Simulation summary

- orthorhombic calcium orthostannate (Pbam, no. 55), point defect Nb_Sn, sublattice concentration 1/4: PBEsol+SOC (remark: doubtful: the moment doesn't fit the electron count, so bands are partly filled on this k-mesh) total magnetization of the cell 0.789 μB, largest atomic spin magnetic moment 0.521 μB, largest magnitude of the atomic orbital moment μL 0.039 μB
- B2 AlIr (Pm-3m, no. 221), point defect Sn_Ir, sublattice concentration 1/16: DFT (PBEsol) ΔE_sub 4.27 eV
- monoclinic intermetallic ZrScIr₃In₂ (Pm, no. 6): r2SCAN meta-GGA E_form -0.72 eV per atom
- monoclinic ordered ZnSe₀.₁₂₅Te₀.₈₇₅ (Cm, no. 8), neutral point defect Va_Te (site 2 of 5), vs. pure elements, 32 atoms/cell: r2SCAN+SOC (remark: doubtful: it includes the strain energy of another functional's geometry) defect formation energy 3.29 eV
- hexagonal Ni₆CuGe (nickel copper germanide) (P-6m2, no. 187), neutral point defect Va_Ni (site 2 of 2), vs. pure elements, 24 atoms/cell: DFT (PBEsol) defect formation energy 1.25 eV
- orthorhombic lead dioxide (Pnma, no. 62): SCAN (remark: doubtful: it includes the strain energy of another functional's geometry) E_form -0.95 eV per atom; vs lab value: PbO2 (plattnerite, P42/mnm): formation enthalpy -277.4 kJ/mol (298.15 K)
- Chevrel-phase Mo₃Te₄, point defect Mn_Mo, sublattice concentration 1/12: AM05 computed largest energy gap near the Fermi level 0.282 eV, computed energy of the lowest unoccupied state relative to the highest occupied state 0.000 eV; vs lab value: undoped Mo3Te4 (hR15, R-3): band gap 0 eV (a metal, no gap)
- Y3ScO6 (R-3), Ge substituting for Sc (site 1 of 2), 1 in 4: r2SCAN+rVV10 total magnetization of the cell 1 μB, largest atomic spin magnetic moment 0.278 μB
- rhombohedral intermetallic V₇Co₆ (R-3m, no. 166), (10-11) surface plane, 4.0-Å-thick slab: DFT (PBEsol) E_surf 3.31 J/m^2
- Si3CSn2 (Cm): optB88-vdW electronic DOS in a window of about ±0.2 eV centered on the Fermi energy 0.048 states/eV per atom
- monoclinic ordered Cd₀.₂₅Zn₀.₇₅Se₀.₅Te₀.₅ (Cm, no. 8), (010) surface plane, 6.3-Å-thick slab: r2SCAN+D3(BJ) EA 3.44 eV
- cubic intermetallic Pd₇In (Fm-3m, no. 225), point defect Zn_In, sublattice concentration 1/4: r2SCAN+SOC electronic DOS in a window of about ±0.4 eV centered on the Fermi energy 1.142 states/eV per atom
- TiAg3Zn12 (P4/mmm): PET-OMAD-S (machine-learned potential) C44 52.10 GPa, isotropic Poisson ratio (VRH) 0.305
- cubic intermetallic MnNi₂Zn (Fm-3m, no. 225), (110) surface plane, 8.0-Å-thick slab: r2SCAN+rVV10 (remark: doubtful) spin polarization around the Fermi energy -21.38 %
- La2AgIn3 (P3m1): r2SCAN meta-GGA volume per atom 27.9 Å³ per atom
- tetragonal intermetallic In₁₂SnBi₃ (P4/mmm, no. 123): DFT-LDA (remark: doubtful) electronic DOS in a window of about ±0.4 eV centered on the Fermi energy 0.461 states/eV per atom
- monoclinic RhAg₂F₈ (rhodium silver fluoride) (C2/m, no. 12): SevenNet-0 (machine-learned potential) lowest optical-branch frequency at the BZ center (negative for an imaginary mode) 25.34 1/cm
- monoclinic HfZrTaSi₆ (hafnium zirconium tantalum silicide) (P2, no. 3), neutral point defect Va_Hf, cell size N_atoms = 36: r2SCAN meta-GGA electronic DOS in a window of about ±0.4 eV centered on the Fermi energy 0.312 states/eV per atom
- tetragonal intermetallic TiTa₂Ru₅Al₂ (P4/mmm, no. 123): SevenNet-0 (machine-learned potential) C44 54.31 GPa, isotropic Poisson ratio (VRH) 0.392
- orthorhombic ordered Sc₀.₂In₀.₆Ga₀.₂N (Imm2, no. 44): r2SCAN+D3(BJ)-ATM hole effective mass mh* harmonically averaged over directions 0.654 mₑ
- orthorhombic intermetallic BaPdZn₂ (Cmcm, no. 63), (110) surface plane, 11.8-Å-thick slab: r2SCAN meta-GGA average distance from each atom to its closest neighbor 2.696 Å, extent of the slab's atomic coordinates along the surface normal 10.08 Å, smallest interatomic separation 2.519 Å
- cubic intermetallic CoMn (Pm-3m, no. 221): AM05 electronic DOS in a window of about ±0.4 eV centered on the Fermi energy 1.008 states/eV per atom, spin polarization around the Fermi energy 68.74 %, largest atomic spin magnetic moment 2.649 μB
- Ba2Au (I4/mcm): HSEsol electronic DOS in a window of about ±0.2 eV centered on the Fermi energy 0.865 states/eV per atom
- monoclinic Co₂Zr₃Si₄ (cobalt zirconium silicide) (C2/m, no. 12), point defect Hf_Zr (8-fold site), Hf doping level: 16.7%: DFT (PBEsol) electronic DOS in a window of about ±0.4 eV centered on the Fermi energy 0.603 states/eV per atom